DFT results

(100) tetragonal Al4Ge2RhY2 surface (space group I4/mmm, tetragonal), slab thickness = 4.2 Å | HISS | density of states N(E) averaged over approximately EF ± 0.2 eV 0.416 states/eV per atom
cubic IrMo3 (space group Pm-3n, cubic), platinum at the iridium position (Pt_Ir), on 1 of 8 sublattice sites | HSEsol | density of states N(E) averaged over approximately EF ± 0.4 eV 0.868 states/eV per atom
(001) monoclinic O4TaZr surface (space group P21/c, monoclinic), slab thickness = 10.5 Å | DFT-PBEsol | surface energy 1.1 J/m^2
(101) tetragonal CoNiPt4 surface (space group P4/mmm, tetragonal), slab thickness = 10.5 Å | hybrid DFT (HSE06) (remark: doubtful: it includes the strain energy of another functional's geometry) | surface energy 1.8 J/m^2
hexagonal Al2CaPd4Y (space group P-6m2, hexagonal) | r²SCAN+D3(BJ) | calculated band-gap energy 0.0 eV
(101) tetragonal Cu5HfSc4 surface (space group P4/mmm, tetragonal), slab thickness = 9.4 Å | r²SCAN+SOC | density of states N(E) averaged over approximately EF ± 0.2 eV 0.870 states/eV per atom
orthorhombic Pd3Pt3W2 (space group C222, orthorhombic) | DFT-PBEsol | ΔHf -0.2 eV/atom
W4S6TeSe (space group Pm) | rev-vdW-DF2 | electron effective mass 0.44 m0